At the r2SCAN+rVV10 level, BeZnAsI (space group Pna2₁, no. 33) shows a volume of 23.6 Å³/atom.
According to DFT-r2SCAN, zinc indium gallium oxide (Zn₈In₃Ga₅O₂₀) (space group R3m, no. 160) has a shear modulus of 54 GPa and a Young's modulus of 148 GPa.
At the DFT-HSE06 level, strontium lutetium copper sulfide (SrLuCuS₃) (space group Cmcm, no. 63) shows a calculated band gap of 2.26 eV.
According to r2SCAN+rVV10, LiBC (space group P6̄m2, no. 187) has a density of 2.16 g/cm³, an energy above competing phases of 19 meV/atom, a cohesive energy of 5.64 eV/atom and a states at Fermi level of 0.04 per eV per atom.
At the DFT-r2SCAN level, actinium aluminum telluride (Ac₃AlTe₆) (space group P2₁2₁2, no. 18) shows an electronic permittivity by r2SCAN of 8.40.
At the DFT-r2SCAN level, ScGaO3 (space group P63cm) shows a formation energy of -2.97 eV/atom.
According to DFT-HSE06, HfSi₂N₄ (space group R3̄m, no. 166) has a formation energy of -1.14 eV/atom.
At the DFT-r2SCAN level, magnesium nickel silicide (Mg₃Ni₂₀Si₆) (space group Fm3̄m, no. 225) shows a bulk modulus of 171 GPa.
According to DFT-r2SCAN, titanium vanadium silicide (Ti₁₁VSi₆) (space group P3̄1m, no. 162) has a shear modulus of 89 GPa and a Young's modulus of 223 GPa.
At the DFT-r2SCAN level, the (202̄1) face of YThCu₆Be₄ intermetallic (space group P6/mmm, no. 191) shows a surface energy of 1.72 J/m2.
According to DFT-r2SCAN, cerium tantalum carbide (Ce₂Ta₂C₃) (space group Cmmm, no. 65) has a calculated band gap of 0.00 eV.
According to HSE06+D3, Ba2CuScO3Te (space group P4/nmm) has a magnetic moment of 0.00 μB/atom.
At the r2SCAN+rVV10 level, CuAl₅Te₄S₄ (space group P1, no. 1) shows a formation energy of -0.77 eV/atom.
At the r2SCAN+rVV10 level, indium tantalum sulfide (InTaS₂) (space group P6̄m2, no. 187) shows a calculated band gap of 0.00 eV.
At the DFT-r2SCAN level, copper silicide (Cu₄Si) (space group P2₁3, no. 198) shows a density of 8.02 g/cm³, an energy above competing phases of -7 meV/atom, a cohesive energy of 4.13 eV/atom and a states at Fermi level of 0.26 per eV per atom. In experiments on Cu4Si (phase not stated), the density is 7.53 g/cm³.
According to r2SCAN+rVV10, lead niobium sulfide (PbNb₂S₄) (space group R3̄m, no. 166) has a shear modulus of 24 GPa and a Young's modulus of 64 GPa.